{"compound": "Sr-substituted Pbca ZrO2 (antipolar orthorhombic), Sr/(all cations) = 3.12%, compensating O vacancy site fraction = 1.56%", "system": "clamped to the polar phase's (001) plane at +3% biaxial strain, in its own lowest orientation, one quasi-random Zr31SrO63 cell", "method": "LDA", "remark": "not checked against measurements", "ΔE relative to the polar Pca2_1 film [meV per formula unit]": -34.1}